DFT results

| Compound | Symmetry | System | Theory | Remark | Energy of formation [eV] |
|---|---|---|---|---|---|
| Au1 Cu2 La2 | P4/mbm, tetragonal | neutral vacancy on the gold sublattice, 30-atom simulation cell, with respect to the elemental phases | mBEEF | doubtful: it includes the strain energy of another functional's geometry | 2.09 |
| Mo3 Ta2 | R3̄m, rhombohedral | neutral vacancy on the tantalum sublattice, Ta-rich limit, 35-atom supercell | HSE06 | doubtful: it includes the strain energy of another functional's geometry | 5.40 |
| MgTi2Pd4Zn | R-3m | neutral Mg vacancy, 32-atom cell, from the pure elements | r2SCAN | - | 2.03 |
| C1 N4 Nb1 Ti4 | I4/mmm, tetragonal | neutral vacancy on the nitrogen sublattice (next to 6 Ti), 50-atom simulation cell, with respect to the elemental phases | r2SCAN | - | 2.94 |